Computed values

- MoF5 adsorbed on the Si-terminated (112) surface of tetragonal MoSi2: detailed balance with unit sticking on RPBE//rev-vdW-DF2 (remark: the same calculation in rev-vdW-DF2 missed its lab check on binding energies) log10 of the desorption rate constant in s⁻¹ at 200 °C 0.6, log10 of the desorption rate constant in s⁻¹ at 300 °C 3.7, log10 of the desorption rate constant in s⁻¹ at 400 °C 5.8
- cyclo[CH(CH3)CH2CH2CH2CH2CH2] adsorbed on Mo(110): detailed balance with unit sticking on optB88-vdW//rev-vdW-DF2 (remark: the same calculation in rev-vdW-DF2 missed its lab check on binding energies) log10 of the desorption rate constant in s⁻¹ at 200 °C 7.2, log10 of the desorption rate constant in s⁻¹ at 300 °C 8.8, log10 of the desorption rate constant in s⁻¹ at 400 °C 9.8
- SiHF3(ads) on Ir(211): detailed balance with unit sticking on rev-vdW-DF2 (remark: this method missed its lab check on binding energies) log10 of the desorption rate constant in s⁻¹ at 200 °C 12.8, log10 of the desorption rate constant in s⁻¹ at 300 °C 13.1, log10 of the desorption rate constant in s⁻¹ at 400 °C 13.2
- CH2CCH2(ads) on Ru(0001): detailed balance with unit sticking on r2SCAN+rVV10//rev-vdW-DF2 (remark: the same calculation in rev-vdW-DF2 missed its lab check on binding energies) log10 of the desorption rate constant in s⁻¹ at 200 °C -12.9, log10 of the desorption rate constant in s⁻¹ at 300 °C -7.6, log10 of the desorption rate constant in s⁻¹ at 400 °C -4.0
- AlClI2 adsorbed on the Al/Sc termination of Al3Sc(111): detailed balance with unit sticking on rev-vdW-DF2 (remark: this method missed its lab check on binding energies) log10 of the desorption rate constant in s⁻¹ at 200 °C -7.0, log10 of the desorption rate constant in s⁻¹ at 300 °C -2.8, log10 of the desorption rate constant in s⁻¹ at 400 °C 0.0
- TiI3 adsorbed on N/Ti-terminated TiN(100): detailed balance with unit sticking on r2SCAN+rVV10//rev-vdW-DF2 (remark: the same calculation in rev-vdW-DF2 missed its lab check on binding energies) log10 of the desorption rate constant in s⁻¹ at 200 °C -21.9, log10 of the desorption rate constant in s⁻¹ at 300 °C -14.9, log10 of the desorption rate constant in s⁻¹ at 400 °C -10.1
- RuO4 on Al-terminated RuAl(100): detailed balance with unit sticking on r2SCAN+rVV10//rev-vdW-DF2 (remark: the same calculation in rev-vdW-DF2 missed its lab check on binding energies; the surface itself rearranges) log10 of the desorption rate constant in s⁻¹ at 200 °C -69.4, log10 of the desorption rate constant in s⁻¹ at 300 °C -54.2, log10 of the desorption rate constant in s⁻¹ at 400 °C -43.5
- CH2NH on Al-terminated θ-CuAl2(001): detailed balance with unit sticking on r2SCAN+rVV10//rev-vdW-DF2 (remark: the same calculation in rev-vdW-DF2 missed its lab check on binding energies) log10 of the desorption rate constant in s⁻¹ at 200 °C -11.6, log10 of the desorption rate constant in s⁻¹ at 300 °C -6.5, log10 of the desorption rate constant in s⁻¹ at 400 °C -2.9